* SrZnO2 (R-3m): r2SCAN meta-GGA hole effective mass (harmonic mean over directions) 1.381 mₑ
* Bi2O2BrI (P4mm): DFT-LDA (remark: doubtful) hole effective mass (harmonic mean over directions) 0.652 mₑ
* BaSnS2 (Pm): DFT (PBEsol) hole effective mass (harmonic mean over directions) 0.281 mₑ, GH 22.46 GPa, Hill Young's modulus EH 57.09 GPa, Poisson's ratio (Voigt–Reuss–Hill average) 0.271, longitudinal sound velocity vl (polycrystalline) 3.809 km s⁻¹
* ordered Ge0.3Si0.7 (Imm2): DFT-LDA (remark: doubtful: the gap is so narrow that the bands may be inverted) hole effective mass (harmonic mean over directions) 0.184 mₑ
* Sc2CF2 (R-3m): mBJ (remark: doubtful) hole effective mass (harmonic mean over directions) 1.516 mₑ
* Sr4PbSe5 (I4/m): r2SCAN meta-GGA hole effective mass (harmonic mean over directions) 0.408 mₑ
* calcium thioaluminate (CaAl2S4) (P-42m): PBEsol+D3(BJ) (remark: doubtful) hole effective mass (harmonic mean over directions) 1.072 mₑ
* ScAgS2 (P-3m1): r2SCAN meta-GGA hole effective mass (harmonic mean over directions) 0.380 mₑ
* FrCsPtH2 (Cmcm): HLE17 (remark: doubtful) hole effective mass (harmonic mean over directions) 1.605 mₑ
* Ge3Si11 (R3m): DFT (PBEsol) hole effective mass (harmonic mean over directions) 0.188 mₑ, GH 59.75 GPa, Hill Young's modulus EH 146.3 GPa, elastic tensor component C11 176.2 GPa, elastic tensor component C12 49.84 GPa
* LiAgO2 (C2/c): r2SCAN meta-GGA hole effective mass (harmonic mean over directions) 1.709 mₑ
* YSc2InN4 (Cmmm): sX-LDA (remark: doubtful) hole effective mass (harmonic mean over directions) 0.712 mₑ
* Sr2ThLi2Te5 (C2/m): DFT (PBEsol) hole effective mass (harmonic mean over directions) 0.442 mₑ, GH 16.40 GPa, Hill Young's modulus EH 42.55 GPa, Poisson's ratio (Voigt–Reuss–Hill average) 0.297, longitudinal sound velocity vl (polycrystalline) 3.179 km s⁻¹
* RhPTe (P2_13): r2SCAN meta-GGA hole effective mass (harmonic mean over directions) 0.294 mₑ, GH 94.68 GPa, Hill Young's modulus EH 232.2 GPa, elastic tensor component C11 308.5 GPa, elastic tensor component C12 58.06 GPa
* Sr2CaSnSe4 (P2/m): r2SCAN meta-GGA hole effective mass (harmonic mean over directions) 0.593 mₑ, maximum phonon frequency at Γ (simulation cell) 200.0 cm⁻¹
* Ga4PAsSb2 (Amm2): r2SCAN meta-GGA hole effective mass (harmonic mean over directions) 0.086 mₑ
* MgZn3STe3 (R3m): PBEsol+U+SOC hole effective mass (harmonic mean over directions) 0.228 mₑ
* La2SeSO6Cl2 (Pm): r2SCAN meta-GGA (remark: doubtful) hole effective mass (harmonic mean over directions) 7.295 mₑ
* Cu3AgGe2S4Te2 (P1): r2SCAN meta-GGA hole effective mass (harmonic mean over directions) 0.240 mₑ, maximum phonon frequency at Γ (simulation cell) 387.2 cm⁻¹, ΔE_mix vs. Imm2 Ag2GeS2Te and Imm2 Cu2GeS2Te 4.029 meV per atom
* Tl3SO4F (P-43m): DFT (PBEsol) hole effective mass (harmonic mean over directions) 0.945 mₑ
* Pd3Nb2O8 (P-1): vdW-DF-cx (remark: doubtful: the gap is so narrow that the bands may be inverted) hole effective mass (harmonic mean over directions) 1.676 mₑ
* NaLi3Cu4S4 (C2/m): DFT (PBEsol) hole effective mass (harmonic mean over directions) 0.275 mₑ, GH 18.85 GPa, Hill Young's modulus EH 50.80 GPa, maximum phonon frequency at Γ (simulation cell) 358.7 cm⁻¹, ΔE_mix vs. P63/mmc NaCuS and P63/mmc LiCuS 7.403 meV per atom, Poisson's ratio (Voigt–Reuss–Hill average) 0.347
* Al2ZnSnN4 (Pm): TASK hole effective mass (harmonic mean over directions) 0.678 mₑ
* Ba2Zn3CdO6 (C2): DFT (PBEsol) (remark: doubtful) hole effective mass (harmonic mean over directions) 1.018 mₑ
* MgBeZn2O4 (P3m1): PBEsol+U hole effective mass (harmonic mean over directions) 1.029 mₑ
* CuZn2BS4 (I-4): DFT (PBEsol) hole effective mass (harmonic mean over directions) 0.472 mₑ, GH 45.98 GPa, Hill Young's modulus EH 119.4 GPa, elastic tensor component C11 140.5 GPa, elastic tensor component C12 76.95 GPa, elastic tensor component C13 79.07 GPa
* KLiO (P4/nmm): HSE06 hybrid DFT (remark: doubtful) hole effective mass (harmonic mean over directions) 1.944 mₑ
* RbKNaAs (F-43m): r2SCAN meta-GGA hole effective mass (harmonic mean over directions) 0.425 mₑ
* NaLi5Cl3Br3 (P1): r2SCAN meta-GGA (remark: doubtful) hole effective mass (harmonic mean over directions) 1.843 mₑ
* Rb2ZrCl2Br4 (C2/m): mTASK (remark: doubtful) hole effective mass (harmonic mean over directions) 2.485 mₑ
* BiSO (I4/mmm): DFT (PBEsol) (remark: doubtful: the gap is so narrow that the bands may be inverted) hole effective mass (harmonic mean over directions) 0.256 mₑ
* ZnGaAlS2O2 (C2): r2SCAN meta-GGA hole effective mass (harmonic mean over directions) 0.705 mₑ, maximum phonon frequency at Γ (simulation cell) 705.1 cm⁻¹, ΔE_mix vs. I-4 ZnGaAlS4 and I-4 ZnGaAlO4 75.47 meV per atom